Task: estimate the r2SCAN+rVV10 result for AgAlBrCl3 (P1).
Answer: effective mass of electrons 0.44 m_e

Task: estimate the DFT-r2SCAN result for GeSiON$_2$ (Cm, no. 8).
Answer: second-order elastic constant C$_{11}$ 218 GPa, second-order elastic constant C$_{12}$ 75.0 GPa, second-order elastic constant C$_{13}$ 28.0 GPa, second-order elastic constant C$_{22}$ 258 GPa, second-order elastic constant C$_{23}$ 46.7 GPa and second-order elastic constant C$_{33}$ 297 GPa

Q: What does DFT-r2SCAN give for Fe$_8$Nb$_3$Y (P3m1, no. 156)?
A: The maximum ρλ over the transport axes is 18.3 ×10⁻¹⁶ Ω m² and the degree of transport spin polarisation is 5 %.

Task: estimate the DFT-HSE06 result for IrAl$_2$In$_2$Ba$_5$O$_{13}$Cl (P6$_3$/mmc, no. 194).
Answer: calculated min. direct gap 1.78 eV

Task: estimate the DFT-r2SCAN result for ZnNb$_3$Ti$_6$ (P2$_1$/m, no. 11).
Answer: volume 17.3 Å³/atom

Q: What does DFT-r2SCAN give for Zn$_4$Au$_2$La (P4$_2$/mnm, no. 136)?
A: The CIELAB lightness L* is 84, the CIELAB red-green coordinate a* is -2, the b* value is 2 and the C*$_{ab}$ is 3.

Q: What does DFT-r2SCAN give for ZnCuPdY (R3m, no. 160)?
A: The Zn 3d PDOS per atom integrated over occupied states is 10 and the occupied Zn 3d band centre relative to E$_F$ is -7.43 eV.

Task: estimate the r2SCAN+rVV10 result for ordered Ba$_{0.25}$Sr$_{0.75}$Cl$_2$ (Pm$\bar{3}$m, no. 221).
Answer: formation enthalpy -2.94 eV per atom

Q: What does DFT-r2SCAN give for BiAu$_8$Sr$_2$ (C2/m, no. 12)?
A: The energy width ΔE of the hyperbolic window is 0.00 eV and the average interband ε₂ between 800 and 2500 nm is 45.

Q: What does DFT-r2SCAN give for Al$_2$Au$_7$Cu (I4/mmm, no. 139)?
A: The ε$_1$ at 633 nm is -18 and the optical dielectric constant (imaginary part, 633 nm) is 7.1.

Q: What does DFT-r2SCAN give for InCu$_3$Mg$_2$ (P6$_3$/mmc, no. 194)?
A: The absorption cross section per unit volume of a small sphere in water from 400 to 700 nm is 14 μm²/μm³ and the absorption cross section per unit volume of a small sphere in water from 700 to 1350 nm is 3.5 μm²/μm³.

Q: What does DFT-r2SCAN give for PdNi$_2$Mg$_8$ (C2/m, no. 12)?
A: The Ni 3d PDOS per atom integrated over occupied states is 9.2, the occupied Ni 3d band centre relative to E$_F$ is -1.51 eV, the Pd 4d PDOS per atom integrated over occupied states is 9.7 and the occupied Pd 4d band centre relative to E$_F$ is -3.13 eV.

Task: estimate the r2SCAN+rVV10 result for MnBi$_4$Se$_7$ (Cm, no. 8).
Answer: magnetic moment per atom 0.00 μB/atom

Q: What does DFT-r2SCAN give for AmAlTeO$_6$ (P$\bar{3}$1c, no. 163)?
A: The effective mass of conduction electrons within the a–b plane is 23 m_e and the c-axis electron effective mass is 16 m_e.

Task: estimate the DFT-r2SCAN result for SrYMg4 (F-43m).
Answer: G-modulus 22.6 GPa, Young's modulus (Y) 55.8 GPa, Poisson's ratio ν 0.24, calculated density 2.67 g/cm^3, B 35.3 GPa and universal anisotropy index A^U 0.41

Q: What does r2SCAN+rVV10 give for CdYTlCl$_6$ (P$\bar{3}$1c, no. 163)?
A: The electron effective mass for density of states calculations is 0.82 m_e, the effective density of states in the conduction band at 300 K is 1.9e+19 cm⁻³, the energy distance from the lowest conduction band to the next is 0.07 eV, the m$_h$ is 1.4 m_e, the m$_{dh}$* is 2.8 m_e and the effective DOS N$_v$ (T = 300 K) is 1.2e+20 cm⁻³.